Simulation summary

According to PBEsol, GdYbAl2O6 (P-3m1) (remark: 4f moments left out) has a largest single-site spin moment (m_max) of 6.767 Bohr magnetons.